First-principles data

scalar-relativistic r2SCAN run on isolated neutral Sc–Pb atom pair, lowest electronic state found, unrestricted calculation finished: expectation value of the S² operator with the atoms 0.3 Å apart = 0.75, expectation value of the S² operator with the atoms 0.35 Å apart = 0.76, expectation value of the S² operator with the atoms 0.4 Å apart = 0.76, expectation value of the S² operator with the atoms 0.45 Å apart = 3.76, expectation value of the S² operator with the atoms 0.5 Å apart = 0.76, expectation value of the S² operator with the atoms 0.6 Å apart = 0.77
HSE06 (partly with r2SCAN force constants) + T-matrix and Boltzmann transport run on zinc-blende InAs in F-43m, Hf on In's site, charge +1, no free-carrier scattering, 1e20 defects/cm³ (remark: the same calculation in r2SCAN missed its lab check on dopants that give free carriers; the defect's scattering is probably a little low) finished: kL (T = 200 K) = 24.6 W/(m·K), kL (T = 400 K) = 13.5 W/(m·K), kL (T = 600 K) = 9.10 W/(m·K)
PBEsol ΔSCF on r2SCAN+rVV10 geometries run on bare a-InGaZnO4, C atom (bonded to 3 H and N; one of 6 alike) of intact adsorbed In(NMe2)3, adsorbed at an areal density of 0.86/nm² (remark: its lab check passed, but had no case like this; one small patch, and a learned potential made the glass) finished: C 1s core-level binding energy (CLBE, from the surface's pre-adsorption vacuum level, aligned to one measured peak) = 291.31 eV
RPBE//rev-vdW-DF2 run on N2H4* + O* → NH2NH* + OH* over Ru(0001) at an O precoverage of 11.8 per nm², surface cell area 1.02 nm² (remark: not checked against measurements) finished: reaction energy with each species adsorbed separately = -0.10 eV